* LiZrSe2 in P-3m1: r2SCAN-L volume 20 Å³ per atom